Computed values

1. La$_2$RuTe in R$\bar{3}$m, No. 166: PBEsol (remark: without LO-TO splitting) top optical phonon 145 cm⁻¹
2. W2Co3Cu in R-3m: r2SCAN (remark: doubtful: the cells may be in different spin or electronic states, so their differences needn't come from the stated change; without LO-TO splitting) top optical phonon 416 cm⁻¹
3. Rh$_5$Cd in P4/mmm, No. 123, under uniaxial strain of +1.2% in the [110] direction: r2SCAN (remark: without LO-TO splitting) top optical phonon 230 cm⁻¹
4. HfSn$_2$S$_4$Se$_2$ in P$\bar{3}$m1, No. 164: r²SCAN+D3(BJ) (remark: without LO-TO splitting) top optical phonon 340 cm⁻¹
5. HgZn4Te5 in I-4m2, at 6 GPa: r2SCAN (remark: without LO-TO splitting) top optical phonon 218 cm⁻¹
6. In$_2$Ga$_4$As$_3$Sb$_3$ in P3m1, No. 156: r2SCAN (remark: without LO-TO splitting) top optical phonon 254 cm⁻¹
7. Mg$_2$Pb$_2$SnS$_5$ in R3m, No. 160, under uniaxial strain of +2.4% in the [0001] direction: PBEsol (remark: doubtful: the smearing may have much effect on the result; without LO-TO splitting) top optical phonon 316 cm⁻¹
8. SnMoTe$_4$ in Cm, No. 8: r²SCAN+rVV10 (remark: without LO-TO splitting) top optical phonon 222 cm⁻¹
9. NbSiP in P4/nmm, No. 129, [001]–[110] shear strain: +4.5%: vdW-DF-C09 (remark: without LO-TO splitting) top optical phonon 474 cm⁻¹
10. AlHf$_4$N$_4$ in I4/m, No. 87, in the ScHf$_4$N$_4$ lattice: PBEsol (remark: without LO-TO splitting) top optical phonon 514 cm⁻¹
11. ScNb$_2$Si in P4/mmm, No. 123, in the ScNb$_2$Al lattice: PET-OMat-S (machine-learned potential) (remark: without LO-TO splitting) top optical phonon 298 cm⁻¹
12. δ-NbNi$_3$, under uniaxial strain of +1% in the [010] direction: PET-OMAD-S (machine-learned potential) (remark: without LO-TO splitting) top optical phonon 267 cm⁻¹
13. SnGe4SSe4 in R3m, -3% uniaxial strain along [0001]: r2SCAN (remark: without LO-TO splitting) top optical phonon 250 cm⁻¹
14. NaRbBi$_2$Se$_4$ in C2, No. 5, in the NaRbBi$_2$S$_4$ lattice: r2SCAN (remark: without LO-TO splitting) top optical phonon 188 cm⁻¹
15. cubic double perovskite strontium aluminum niobate, under uniaxial strain of -0.8% in the [110] direction: r²SCAN+D3(BJ)-ATM (remark: without LO-TO splitting) top optical phonon 861 cm⁻¹
16. Li$_5$TaO$_5$ in C2/m, No. 12: r2SCAN (remark: without LO-TO splitting) top optical phonon 755 cm⁻¹
17. Pb$_2$Mg$_2$S$_3$Se in Pmm2, No. 25: WC (remark: without LO-TO splitting) top optical phonon 333 cm⁻¹
18. CaMg$_2$H$_6$ in P4/mmm, No. 123, +0.8% (110) biaxial strain: LDA (remark: without LO-TO splitting) top optical phonon 1730 cm⁻¹
19. CaCuC$_2$ in Amm2, No. 38: HSE06 (remark: without LO-TO splitting) top optical phonon 1610 cm⁻¹
20. PtI2Br2 in P2/m: rVV10 (remark: without LO-TO splitting) top optical phonon 186 cm⁻¹
21. LiAg$_2$Si in Fm$\bar{3}$m, No. 225: PBEsol (remark: without LO-TO splitting) top optical phonon 356 cm⁻¹
22. CuSnF6 in P-1, -4.5% uniaxial strain along [010]: HSE06 (remark: without LO-TO splitting) top optical phonon 632 cm⁻¹
23. CoPt$_5$Fe$_2$ in I4/mmm, No. 139: PBEsol (remark: without LO-TO splitting) top optical phonon 237 cm⁻¹
24. Cd3Zn3SeTe5 in P3m1, +1% uniaxial strain along [0001]: HSE06 (remark: without LO-TO splitting) top optical phonon 215 cm⁻¹